With WC, we obtain for InYSe₂ in R3̄m (remark: doubtful) an average electron effective mass of 0.60 m_e.
Calculations on SnMg₄S₅ in Immm with DFT (PBEsol) yield an average electron effective mass of 0.37 m_e.